With rev-vdW-DF2, we obtain for the reaction RhH(PF3)2* → Rh(PF3)2* + H* on Al/Rh-terminated RhAl(110) a Rh-H distance in the transition state (breaking bond) of 2.05 Å, a magnitude of the transition state's imaginary frequency (rigid slab) of 233 cm-1, a net Bader charge on the adsorbate in the transition state of -1.05 e and a zero-point correction to the forward barrier of -0.06 eV.